Computed values

With rev-vdW-DF2, we obtain for an ordered monolayer of C6H6O (R-OH → RO* + H*, R = phenyl, H* on a surface anion) on bare (-111)-oriented monoclinic ZrO2 surface (remark: this kind of calculation missed its lab check) a packing density with the lower energy per molecule (2.25 vs. 4.51) of 2.25 molecules/nm². With rev-vdW-DF2, we obtain for an ordered monolayer of the thiol C6H5F9S (R-SH → RS* + ½ H2, R = 1H,1H,2H,2H-perfluorohexyl) on bare Ru(0001) surface (remark: this kind of calculation missed its lab check) a surface density that minimises the energy per adsorbed molecule (2.27, 2.65 and 3.17 compared) of 2.65 molecules/nm².